Calculated properties

r2SCAN predicts that CsNa2VO4 (space group I-42m) has a density of 3.65 g/cm³, an energy above competing phases of 31 meV/atom and a cohesive energy of 4.69 eV/atom.
HSE06 gives KNaAu2Se2 (space group P21/m) a calculated band gap of 2.87 eV.
PBE gives ReO3 (space group Fd-3m) a density of 5.80 g/cm³, an energy above competing phases of 175 meV/atom, a cohesive energy of 5.80 eV/atom and a states at Fermi level of 0.62 per eV per atom. In experiments on ReO3 (Pm-3m), the density is 7.43 g/cm³.
r2SCAN predicts that MnFe5Pt2 (space group P-4m2, no. 115) has a largest atomic moment of 3.41 μB, a magnetisation of 2.07 T, a size of the spin polarisation at Fermi level of 44 % and a lead of parallel spins over the best other order of 74 meV per magnetic atom.